- α-cristobalite SiO2(101) with 4.9 single silanols per nm², Sn atom (in C6H18SbSi2Sn; bonded to Sb, and to O of the surface) of the adsorbed product of the step O-SnCl* + Sb(SiMe3)3 → O-Sn(Sb(SiMe3)2)* + SiMe3Cl (earlier: SnCl2 binds at O-H and loses Cl as HCl), coverage 0.61 per nm²: r²SCAN on r²SCAN+rVV10 geometries (remark: the product may have lower forms; less sure, as electrons probably drifted into a level that the hole pulls down) Bader charge of Sn (with the core hole, counting its charge) 1.14 e, adsorbate's gain of Bader electrons with the core hole (which overstates the charge transfer) 0.23
- monoclinic HfO$_2$ [P2$_1$/c, monoclinic], pair made of Hf-site Sc and Hf-site W, charge 0, spin 1/2, about C1 symmetry, nucleus: Hf with 7 O at 2.04 to 2.23 Å, 3.42 Å from the atom with the most spin: r²SCAN on HSE06 geometries (remark: hardly checked against measurements for such a metal; the isotropic part lacks core polarization) isotropic ¹⁷⁷Hf hyperfine coupling a 25.2 MHz, axial ¹⁷⁷Hf hyperfine coupling b (A∥ = a + 2b) 0.85 MHz